Calculations on wurtzite AgI with MACE-MPA-0+D3(BJ) (machine-learned potential) yield a lowest optical phonon at the zone centre (negative if imaginary) of 15.90 cm⁻¹.
With SevenNet-0 (machine-learned potential), we obtain for ordered Ba0.5Ca0.5F2 (R-3m, No. 166) an elastic constant C44 of 33.02 GPa.
Calculations on ordered K0.8Na0.2Cl (R-3m, No. 166) (+1.2% biaxial strain parallel to (0001)) with PBE yield a strain normal to the (0001) plane of -1.078 %.
With PBEsol, we obtain for RuLaSi (P4/nmm, No. 129) (-3% biaxial strain parallel to (001)) a strain normal to the (001) plane of 2.904 %.
Calculations on CSiO4 (F222, No. 22) with PBEsol (remark: without LO-TO splitting) yield a top optical phonon of 1369 cm-1.
With PBE, we obtain for NbTaLi2O6 (R-3, No. 148) (-1% biaxial strain parallel to (0001)) a lattice constant a of 5.156 Å, a lattice constant c of 13.95 Å, a density of 5.951 g/cm³, a mean distance to the nearest neighbour of 1.982 Å, a shortest distance from Ta to its first shell of neighbours of 1.996 Å and a longest distance from Ta to its first shell of neighbours of 1.996 Å.
Calculations on Be4I5Br3 (P1) (at 1.5 GPa) with PET-MAD-S 1.6+D3(BJ) (machine-learned potential) yield a volume of 28.4 Å³/atom.
Calculations on Al3InPSbAs2 (Amm2, No. 38) with PET-OMat-S (machine-learned potential) yield a bulk modulus of 57 GPa.
With PBE, we obtain for ordered Ge0.25Si0.75 (P2/m, No. 10) (-0.5% [100] uniaxial strain) a lowest optical phonon at the zone centre (negative if imaginary) of 75.88 cm⁻¹.
Calculations on CdHgZn2Se4 (P3m1) (P3m1 order with 10% unlike pairs) with Stillinger-Weber (force field) yield an energy relative to the P3m1 order with 20% unlike pairs of 0.023 meV/atom.
With PBE, we obtain for Sn2ZrTiO6 (R3m) a mean electron mass of 1.41 m_e.
Calculations on Pt4SSe3Te4 (P3m1, No. 156) (+2% [0001] uniaxial strain) with PBE+D3(BJ) yield a lattice constant a of 3.883 Å, a lattice constant c of 19.86 Å, a density of 9.989 g/cm³, a mean distance to the nearest neighbour of 2.599 Å, a shortest distance from Se to its first shell of neighbours of 2.552 Å and a longest distance from Se to its first shell of neighbours of 2.579 Å.